Computed values

* CsN4O2Pa3 in P2_1/m, monoclinic: HSE theoretical electronic band gap 2.42 eV
* cubic SnTe, start: HSE06: G₀W₀@HSE06 lowest direct QP gap from one-shot GW starting from HSE06 0.22 eV, minimum direct gap minus fundamental gap (G0W0 on HSE06) 0.00 eV [measured: band gap 0.3 eV (0 K)]
* Ba7Ta8O24 in Pm-3m, compare: mixture: GGA-PBEsol V0 (PBEsol) 13.63 Å3/atom, PBEsol formation energy -3.023 eV per atom
* BrCu16Ge7LaS31Zn8 in Cm, monoclinic: B3LYP formation energy per atom -0.65 eV per atom
* Li2MoO4 in Fd-3m: HSE theoretical direct band gap 5.50 eV
* SbO(AsO4) in P212121, (010) surface: HSE06, with the vacuum from r²SCAN+rVV10 ionization potential from the HSE06 hybrid functional 10.74 eV, depth of the HSE06 conduction band edge below the vacuum level at the most stable surface 6.65 eV
* Ni(1 1 1) slab: r²SCAN work function φ 4.88 eV [measured: work function 5.35 eV (fcc, single crystal, (111) face, photoemission)]
* Ge4La3Ru4(0 0 1) slab in I4/mmm, tetragonal: r²SCAN work function φ 2.03 eV
* BaCa2Ru2O7 in P42/mnm, (001) surface: r²SCAN+rVV10 specific surface energy 1.12 J/m2
* BeSc2Se4 in Fd-3m: r²SCAN total magnetic moment per atom 0.00 μ_B/atom
* LuAl3C3 in R3m: r²SCAN K0 170 GPa
* In31TcO31N in Cm: r²SCAN (remark: the magnetic order is undecided) max. atomic moment 1.54 μ_B, magnetization 0.03 T, energy gain of the FM state over the most stable alternative spin configuration -1 meV per magnetic atom
* OS3Si in R-3, rhombohedral: r²SCAN+rVV10 shear modulus 11 GPa, elastic modulus (E) 27 GPa
* Cu2GeSe2Te(0 0 1) slab in Cc, monoclinic: r²SCAN+rVV10 specific surface energy 0.50 J/m2
* AuCuO2 in R-3m, rhombohedral: r²SCAN atomic volume 11.7 Å3/atom
* As24BeMg15P8Si15Sn in P1, triclinic: r²SCANh total magnetic moment per atom 0.00 μ_B/atom
* MgRh2V in Fm-3m, cubic: r²SCAN max. atomic moment 1.16 μ_B, magnetization 0.00 T, absolute value of the spin polarization at EF 0.00 %, energy gain of the FM state over the most stable alternative spin configuration -6 meV per magnetic atom
* Se3Ta2Te in P6_3/mmc, hexagonal: r²SCAN volumetric mass density 8.09 g/cm3, signed distance to the hull of all other phases (positive above) 7 meV per atom, atomisation energy per atom 5.08 eV per atom, density of states at the Fermi energy 0.21 per eV per atom
* Au5Bi2Sb4(01-11) slab in P-3m1, trigonal: DFT-LDA specific surface energy 0.62 J/m2
* C3Sc2Tl4Zr2 in R-3m, rhombohedral: r²SCAN atomic volume 19.1 Å3/atom
* Ac3Pb4(0 1 0) slab in Cmcm, orthorhombic: r²SCAN+rVV10 specific surface energy 0.76 J/m2
* BLa32Te23(1 1 0) slab in I-4, tetragonal: r²SCAN+rVV10 specific surface energy 0.93 J/m2
* EuLaN3(1 0 0) slab in Cmcm, orthorhombic: r²SCAN specific surface energy 0.66 J/m2
* BaSc2O in P-4m2: r²SCAN atomic volume 29.5 Å3/atom
* O2Sn in Pnma, orthorhombic: r²SCAN+rVV10 shear modulus 63 GPa, elastic modulus (E) 166 GPa [measured: O2Sn (P42/mnm): Young's modulus 230 GPa (typical, dense ceramic); O2Sn (rutile, P42/mnm): shear modulus 101.67 GPa (298 K, Hill average from single-crystal constants, ultrasonic pulse)]
* HfOsRe3Y in P6_3mc, hexagonal: r²SCAN total magnetic moment per atom 0.00 μ_B/atom
* Ge19Sr4Zn4 in I-43m, cubic: r²SCAN atomic volume 22.1 Å3/atom
* Ga7Rb2Te in R-3m, rhombohedral: r²SCAN+rVV10 total magnetic moment per atom 0.00 μ_B/atom
* CsS3Se2Ta3Te in Amm2, orthorhombic: r²SCAN K0 36 GPa
* Ag3O4V in C2/c, monoclinic: r²SCAN+rVV10, without spin-orbit coupling, averaged at 300 K, over all directions average effective mass of holes 1.36 m₀
* YSn4 in I4/m: r²SCAN shear modulus 27 GPa, elastic modulus (E) 71 GPa
* Li24MgZn7P4 in P3m1, (0001) surface: RPBE DFT (RPBE) adsorption energy for N* -0.60 eV